First-principles data

compound & space group & case & functional & remark & isotropic component of the aluminum-27 hyperfine interaction [MHz] & axial part b of the aluminum-27 hyperfine interaction (A∥ = A$_{iso}$ + 2b) [MHz] \\
\hline
wurtzite AlN & P63mc & B on Al's site next to O on N's site, charge 0, spin 1/2, about Cs symmetry, nucleus: Al with 4 N at 1.87 to 1.92 Å, 3.09 Å from the atom with the most spin, mean of 2 alike & DFT-HSE06 & the isotropic part lacks core polarization & 15.0 & 1.17 \\